Simulation summary

Task: estimate the GGA-PBEsol result for an α-In2Se3-type monolayer of In2S3 (in a form with sixfold metals and the middle anion centred (AbCaB), on the polar form's lattice) (remark: not checked against measurements).
Answer: E − E_polar 15.71 meV per 5-atom cell

Task: estimate the r²SCAN+rVV10 result for a monolayer of In2Se3 based on the α-In2Se3 structure (at +1% biaxial strain, in a form with sixfold metals and the middle anion moved along a lattice vector, on the polar form's lattice) (remark: not checked against measurements).
Answer: E − E_polar 36.81 meV per 5-atom cell

Q: What does GGA-PBEsol give for α-In2Se3-like monolayer Ga2S3 (in a form with sixfold metals and the middle anion centred (AbCaB), on the polar form's lattice) (remark: not checked against measurements)?
A: The E − E_polar is 339.54 meV per 5-atom cell.